| Crystal | Symmetry | Case | Theory | Remark | Result |
|---|---|---|---|---|---|
| C10H6Ga2F4N4 | C2/m | -1.5% [001] uniaxial strain | rVV10 | doubtful | mean electron effective mass 2.58 m_e |
| PtCo3Si8 | Cmmm | - | GFN1-xTB (tight binding) | - | volume 14.6 Å³/atom |
| YMn3Al3GaO12 | R-3 | two-up, one-down spin sequence | PBEsol | - | net magnetic moment 0.20 μB/atom |
| C2H5N3O3 | Cc | - | DD-PBE0 | - | theoretical band gap 6.53 eV |